First-principles data

crystal, space group, lab value, theory, remark, result
Ag3Ta7O19, P63/m, -, HSE06, -, calculated minimum direct energy gap 3.51 eV; calculated energy gap including spin-orbit interaction 3.10 eV
CdAuO2, P-1, -, HSEsol, -, calculated minimum direct energy gap 2.63 eV; calculated energy gap including spin-orbit interaction 2.20 eV; theoretical density 10.12 g/cm³; decomposition energy ΔEd (compound minus competing phases) 57 meV per atom
KTbGeS4, P21, -, HSE06, 4f levels left out, calculated minimum direct energy gap 3.55 eV
NaBa4Al2B8O18Br3, P42nm, -, r2SCAN0, -, calculated minimum direct energy gap 6.00 eV; theoretical density 4.06 g/cm³; decomposition energy ΔEd (compound minus competing phases) -15 meV per atom
Y2BeO4, Pnma, -, HSE06, -, calculated minimum direct energy gap 5.77 eV
BiScTe3, R3m, -, HSE06, -, calculated minimum direct energy gap 1.44 eV
In2ZrF6, P-3m1, -, HSE06+D3, -, calculated minimum direct energy gap 2.81 eV; theoretical density 3.82 g/cm³; decomposition energy ΔEd (compound minus competing phases) 65 meV per atom
CdIn2S4, Fd-3m, "smallest direct gap 2.5 eV (300 K, reflectivity), band gap 2.3 eV (spinel)", HSE06, -, calculated minimum direct energy gap 2.35 eV; calculated energy gap including spin-orbit interaction 2.22 eV